Simulation summary

r²SCAN gives RhHf₃ (#63) (keeping the Ti₃Rh lattice) a mean distance to the closest neighbouring atom of 2.676 Å and a ⟨d⟩ from the Hf site to its 14 NNs of 2.910 Å.
r²SCAN gives Bi₂TeO₆ (#41) (+1.5% (001) biaxial strain, out-of-plane dimension fixed) a mean distance to the closest neighbouring atom of 2.048 Å, a shortest bond length from O to its first coordination sphere of 1.877 Å and a longest O bond length in the first coordination shell of 2.455 Å.